Q: What does PBEsol ΔSCF on r2SCAN+rVV10 geometries give for a Ga atom (in C2H6Ga; bonded to 2 C, and to 2 O of the surface) of reacted GaMe3 (split into C2H6Ga (on O) and CH3 (on Ga)) on bare amorphous InGaZnO4 (coverage 0.86 per nm²) (remark: its lab check passed, but had no case like this; one small patch, and a learned potential made the glass; other products may be lower)?
A: The core-level Ga 2p3/2 binding-energy shift (relative to the substrate's own line) is 0.04 eV.